Calculated properties

Task: estimate the r²SCAN result for Fe14CoIr (#65).
Answer: site moments (Co) 1.95 μB and site moments (Ir) 0.71 μB